Calculated properties

crystal; space group; functional; result
Pd3Sn; R-3m, No. 166; r2SCAN; "cell parameter a 5.656 Å; cell length c 6.939 Å; theoretical density 11.35 g/cm^3; average nearest-neighbor distance 2.828 Å; average distance from Sn to its 12 nearest neighbors 2.829 Å"
Nb2WMo; Pmmm, No. 47; r2SCAN; "cell parameter a 3.218 Å; unit cell dimension b 4.547 Å; cell length c 4.570 Å; theoretical density 11.56 g/cm^3; average nearest-neighbor distance 2.785 Å"
WMoPd4; P4/mmm, No. 123; PBEsol; "cell parameter a 2.735 Å; cell length c 11.79 Å; theoretical density 13.29 g/cm^3; average nearest-neighbor distance 2.723 Å"
Ba3As2P4N8O6; P-1, No. 2; r2SCAN; "cell parameter a 6.397 Å; unit cell dimension b 7.497 Å; cell length c 7.528 Å; theoretical density 4.702 g/cm^3; average nearest-neighbor distance 1.754 Å; d_min(Ba–first shell) 2.753 Å"